{"formula": "AgBiCl4", "case": "isolated sheet, +2% uniaxial strain along a shortest lattice vector", "xc": "DFT (PBE)", "energy relative to the unstrained cell [meV/atom]": 1.580, "uniaxial stress, positive in tension [N/m]": 0.466}
{"formula": "Mg3SSeTe", "sg": "P3m1", "xc": "r2SCAN meta-GGA", "shear modulus (Hill average) [GPa]": 16.52, "Young's modulus (Hill average) [GPa]": 44.34, "elastic constant C11 [GPa]": 70.75, "elastic constant C12 [GPa]": 37.34, "elastic constant C13 [GPa]": 31.02}